DFT results

crystal & symmetry & case & theory & result \\
\hline
rhombohedral Mg₇Se₂Te₅ & No. 160 & - & PET-OMat-S (machine-learned potential) & bulk modulus B 36 GPa \\
monoclinic AlIn₂Ga₃N₆ & No. 8 & uniaxially strained by +1.5% along [100] & DFT-PBE & maximum distance from Ga to its first-shell neighbors 2.053 angstrom; avg. transverse strain εT -0.376 % \\
orthorhombic Ta₃SbO₁₀ & No. 25 & uniaxially strained by -1.2% along [001] & DFT-PBEsol & average electron effective mass 0.61 m_e \\
cubic CaZrO3 & Pm-3m & - & DFT-PBEsol & average electron effective mass 0.50 m_e \\